First-principles data

ZrFeNi2Pd2 in Imm2
functional: EAM (force field)
remark: doubtful: the cell and its end members may not have kept one structure
excess enthalpy over a mechanical mixture of F-43m ZrFeNi4 and F-43m ZrFePd4: 54.34 meV/atom

In3Ga3P2As4 in P3m1, neutral In vacancy (V_In) (next to 1 As and 3 P), 48-atom host supercell
functional: DSH
remark: doubtful: the moment doesn't fit the electron count, so bands are partly filled on this k-mesh
calculated largest Eg near the Fermi energy: 0.204 eV
calculated energy of the lowest unoccupied state relative to the highest occupied state: 0.000 eV
M_tot per cell: 2 Bohr magnetons
highest spin magnetic moment among all atomic sites: 0.356 Bohr magnetons

CdHg2Se2Te in Cmc21, (100) surface, 6.6 Å film
functional: HSE06 hybrid DFT
ionization potential: 6.04 eV

Au3In3Sn in R-3
functional: r²SCAN+SOC
calculated bandgap: 0.00 eV